DFT results

When the reaction 1/2 [RhCl(CO)2]2(g) + 1/6 (CH3)2NNH2(g) → Rh(s) + 1/3 HCN(g) + 2 CO(g) + HCl(g) is calculated with ωB97M-V with measured sublimation enthalpies (remark: this method missed its lab check), the ΔH_rxn(298 K) is 0.89 eV.